Calculated properties

Q: What does PBEsol give for MoNi3Cu2Pd2 (space group Pmm2, orthorhombic) (1 + 1 superlattice)?
A: The density of states within about 0.4 eV of the Fermi level is 1.053 states/eV per atom.

Q: What does LDA give for ordered Fe3Si0.5Ge0.5 (space group P-4m2, tetragonal) (2 + 2 superlattice)?
A: The density of states within about 0.4 eV of the Fermi level is 0.924 states/eV per atom, the spin polarisation near the Fermi level is 5.75 %, the shear modulus (Hill average) is 98.06 GPa, the Young's modulus (Hill average) is 255.4 GPa, the largest spin moment on one atom is 1.957 μB and the magnetocrystalline anisotropy (positive for an easy axis) is 0.000 meV/atom.

Q: What does WC give for MgTaPt2 (space group P4/mmm)?
A: The density of states within about 0.4 eV of the Fermi level is 0.427 states/eV per atom.

Q: What does PBEsol give for VAg2 (space group C2/m, monoclinic)?
A: The density of states within about 0.4 eV of the Fermi level is 0.684 states/eV per atom.

Q: What does rSCAN give for Co4Al4GaGe (space group P-3m1) (1 + 1 superlattice)?
A: The density of states within about 0.4 eV of the Fermi level is 0.672 states/eV per atom.

Q: What does HSE06 give for VCr2 (space group Fd-3m, cubic)?
A: The density of states within about 0.4 eV of the Fermi level is 0.759 states/eV per atom.

Q: What does r²SCAN give for BaSrCuO3 (space group Pmmm, orthorhombic) (1 + 1 superlattice)?
A: The density of states within about 0.4 eV of the Fermi level is 0.129 states/eV per atom and the spin polarisation near the Fermi level is 15.74 %.

Task: estimate the MS-B86bl result for Nb2WAl (space group P4/mmm, tetragonal).
Answer: density of states within about 0.4 eV of the Fermi level 0.711 states/eV per atom

Q: What does r²SCAN give for V6PdPt (space group Pm-3, cubic) (1 + 1 superlattice)?
A: The density of states within about 0.4 eV of the Fermi level is 1.204 states/eV per atom.

Task: estimate the WC result for HfIr (space group P4/mmm, tetragonal).
Answer: density of states within about 0.4 eV of the Fermi level 0.724 states/eV per atom

Q: What does LDA (VWN) give for NbSeS (space group R3m) (1 + 1 superlattice)?
A: The density of states within about 0.4 eV of the Fermi level is 0.554 states/eV per atom.

Task: estimate the PBEsol result for ZrScCu2Si2 (space group Pmn21, orthorhombic) (2 + 2 superlattice).
Answer: density of states within about 0.4 eV of the Fermi level 0.467 states/eV per atom